With DD-PBE0 on HSE06 geometries, we obtain for B on Mg's site next to Ti on Mg's site in MgO [Fm-3m] (charge +2, spin 1/2, about C1 symmetry, nucleus: Mg with 6 O at 2.07 to 2.24 Å, 2.94 Å from the atom with the most spin) (remark: the isotropic part lacks core polarization) an isotropic ²⁵Mg hyperfine coupling a of -0.46 MHz and an axial ²⁵Mg hyperfine coupling b (A∥ = a + 2b) of -0.17 MHz.